DFT results

Compound  System  Method  Remark  Quadrupole coupling C_Q of ¹⁷O [MHz]
amorphous InGaZnO4 (cooled at 3 K/ps)  O atom (bonded to 1 In, 1 Ga and 1 Zn; to 2 In, 1 Ga and 1 Zn without the defect; 3.75 Å from the defect) at an O vacancy holding one H (charge -1; as H on metal; the missing O was bonded to 2 In, 1 Ga and 1 Zn; nearest metals Zn at 1.7 Å, Ga at 1.7 Å, In at 2.0 Å, In at 2.3 Å and Zn at 3.2 Å)  LAK on r²SCAN geometries  such values missed their lab check; a learned potential made the glass; it may ionize in a larger cell; metals trap two of the electrons, and in HSE06 such forms are almost never as stable as charge +1  3.92